formula; system; functional; remark; result
a free-standing (110) film of 6 cation layers cut from tetragonal (P42/nmc) Hf0.5Zr0.5O2; indexed on a 3.6 × 3.6 × 5.2 Å cell, Hf and Zr in alternate planes, with 2 H2O taken up on each face per 26 Å² cell; HSE06 on r²SCAN+rVV10 geometries; "this method missed its lab check; it may have no barrier to the lower form; sensitive to the arrangement of H; only metastable; the k-mesh can miss a band edge"; ionization energy from the bulk VBM averaged over both surfaces 6.74 eV
unsupported (100) thin film of I41/amd anatase TiO2 with a thickness of 8 metal-atom layers; 2 by 1 cell, top and bottom faces each with 4 × (O removed, NH put in its place) per 72 Å² cell; one-shot HSE06 on r²SCAN+rVV10 orbitals and geometries; "not checked against measurements; sensitive to the arrangement of H; the k-mesh can miss a band edge"; ionization energy averaged over both surfaces 6.55 eV